Simulation summary

At the r2SCAN level, Pb on the Ga site (Pb_Ga) (site 2 of 2) in Ga3O2Sc9 [#164] (1 in every 6 substituted) shows a lattice parameter a of 6.199 Å, a cell parameter along the c axis of 7.586 Å, an average nearest-neighbor distance at the 12-coordinate dopant site of 3.134 Å and a relative change in mean atomic volume of 1.625 %. At the PBEsol level, Co on the In site (Co_In) in BiIn [#129] (1 in every 16 substituted) shows a lattice parameter a of 4.945 Å, a cell parameter along the c axis of 4.699 Å, an average nearest-neighbor distance at the 12-coordinate dopant site of 3.371 Å and a relative change in mean atomic volume of -1.895 %. According to r2SCAN, Ir on the Pt site (Ir_Pt) in BaPt2Zn4 [#136] (1 in every 8 substituted) has a lattice parameter a of 7.951 Å, a cell parameter along the c axis of 4.080 Å, an average nearest-neighbor distance at the 6-coordinate dopant site of 2.590 Å and a relative change in mean atomic volume of -0.295 %. At the HSE06 level, CdCu2GeSTe3 [#8] shows a lattice parameter a of 8.499 Å, a length of lattice vector b of 8.571 Å, a cell parameter along the c axis of 7.139 Å, a D_calc of 5.693 g cm⁻³, an average nearest-neighbour interatomic distance of 2.452 Å and an avg. distance from S to its 4 NNs of 2.382 Å. According to r2SCAN, BaCuIr [#12] has a lattice parameter a of 11.74 Å, a length of lattice vector b of 4.444 Å, a cell parameter along the c axis of 6.158 Å, a D_calc of 8.874 g cm⁻³, an average nearest-neighbour interatomic distance of 2.708 Å and a conventional-cell β of 113.7 degrees. According to PBEsol, CoRh [#141] has a lattice parameter a of 3.619 Å, a cell parameter along the c axis of 7.348 Å, a D_calc of 11.17 g cm⁻³, an average nearest-neighbour interatomic distance of 2.559 Å and a closest atom–atom distance of 2.559 Å. At the PBEsol level, Nb on the Fe site (Nb_Fe) (next to 2 Fe and 6 Si) in Fe2Si [#164] (1 in every 24 substituted) shows a lattice parameter a of 3.920 Å, a cell parameter along the c axis of 4.827 Å, an average nearest-neighbor distance at the 8-coordinate dopant site of 2.553 Å and a relative change in mean atomic volume of 2.980 %. According to HSE06, Cl2CsF2K [#107] has a lattice parameter a of 4.049 Å and a cell parameter along the c axis of 19.64 Å.